DFT results

1. amorphous InGaZnO4 generated with a cooling rate of 3 K/ps, In atom (bonded to 5 O; 2.18 Å from the defect) at an O vacancy holding one H (charge +1; as H on metal; the missing O was bonded to 2 In, 1 Ga and 1 Zn; nearest metals Ga at 1.6 Å, Zn at 2.0 Å, In at 2.2 Å, In at 2.6 Å and Zn at 3.3 Å): r²SCAN (remark: not checked against measurements; a learned potential made the glass; without the cell's charged background, about 0.2 eV higher per unit of positive charge; with the core hole its sign may differ) ΔE_B(In 1s, initial state) with respect to the pristine-film In average 0.22 eV, In 1s binding energy shift in the initial-state approximation, relative to the same atom without the defect 0.17 eV